At the r²SCAN+SOC level, InCdBiBr₅Cl [P1, triclinic] shows a ΔHf of -1.0 eV per atom.